Formula	Method	Remark	Reaction threshold energy from thermochemistry at 0 K [eV]
Sc(iPr)Cl2 + e⁻ → ScCl2⁻ + (CH3)2CH• (gas phase)	PBE0-D3(BJ)//ωB97X-D3(BJ)	not checked against measurements	1.20